DFT results

hydroxylated anatase TiO2(001), with 4.7 terminal OH per nm², recoil ejection of Ti(OH) from the surface, outward momentum normal to the surface imparted to the entire Ti(OH) moiety, attached via 4 Ti–O bonds with its Ti lying 2.25 Å beneath the topmost atom, 1.28 nm² simulation cell, 0 K
functional: r2SCAN molecular dynamics
remark: not checked against measurements
estimated asymptotic outward kinetic energy of TiO(OH) for an initial recoil energy of 16.73 eV: 0.84 eV
estimated asymptotic outward kinetic energy of TiO(OH) for an initial recoil energy of 24.38 eV: 8.95 eV